First-principles data

compound & symmetry & case & functional & remark & result \\
\hline
TiSc2CaO6 & Imm2 & - & PBEsol & doubtful & directionally averaged hole effective mass (harmonic mean) 1.824 mₑ \\
TiHfPb2O6 & I4mm & - & PBE & - & directionally averaged hole effective mass (harmonic mean) 0.509 mₑ \\
Nb2MgSr3O9 & P-3m1 & uniaxial strain ε = +1% along [11-20] & WC & - & directionally averaged hole effective mass (harmonic mean) 1.241 mₑ \\
Hf2CaBaO6 & P4/mmm & - & PBE & doubtful & directionally averaged hole effective mass (harmonic mean) 1.257 mₑ \\
GaBNP & P-6m2 & under biaxial strain of -0.5% in the (0001) plane & PBE+D3(BJ) & - & directionally averaged hole effective mass (harmonic mean) 0.234 mₑ; strain energy 1.390 meV per atom; average in-plane stress (σxx + σyy)/2 (tensile > 0) -2.821 GPa \\
MgH2TeO5 & C2/c & - & PBE & - & directionally averaged hole effective mass (harmonic mean) 2.705 mₑ \\
AuAsO2 & R-3m & - & PBEsol & doubtful: the gap is so narrow that the bands may be inverted & directionally averaged hole effective mass (harmonic mean) 1.387 mₑ \\
AcCl3 & P63/m & at the lattice parameters of AcBr3 & r²SCAN & - & directionally averaged hole effective mass (harmonic mean) 1.911 mₑ \\